DFT results

The neutral point defect O(i) in La2Ir4CuSi3 (P-4m2) (30-atom supercell, elemental reference states) was studied in SevenNet-l3i5 (machine-learned potential), where its defect formation energy equals -1.68 eV.
The neutral point defect Sn(Ca) in Ca3CoIn3Sn2 (P-62m) (27-atom supercell, elemental reference states) was studied in LDA (remark: doubtful: it includes the strain energy of another functional's geometry), where its defect formation energy equals 1.19 eV.
The neutral point defect v(K) (site 2 of 2) in K3ZrTa2O9 (P-3m1) (45-atom supercell, elemental reference states) was studied in HSE06 (remark: doubtful: it includes the strain energy of another functional's geometry), where its defect formation energy equals 5.38 eV.
The neutral point defect v(Pd) (site 2 of 4) in Pd7In3 (C2/m) (Pd-rich limit, 30-atom supercell) was studied in PET-MAD-S 1.6 (machine-learned potential), where its defect formation energy equals 1.19 eV.
Within SevenNet-0 (machine-learned potential), a neutral As-on-P antisite (site 2 of 6) in In2Ga2P3As (Pm) (32-atom cell, from the pure elements) is found to have a defect formation energy of 0.03 eV.
Within PBEsol, the neutral point defect Ag(i) in LiAgCl2 (P-4m2) (32-atom supercell, elemental reference states) is found to have a defect formation energy of 1.99 eV.
Within BEEF-vdW, the neutral point defect v(Si) in Ni5Si3 (P63/mcm) (Ni-rich limit, 32-atom supercell) (remark: doubtful: it includes the strain energy of another functional's geometry) is found to have a defect formation energy of 0.04 eV.
The neutral point defect v(Zn) (site 1 of 3) in ZrPt6Zn5 (C2/m) (36-atom supercell, elemental reference states) was studied in PBEsol (remark: doubtful), where its defect formation energy equals 1.43 eV.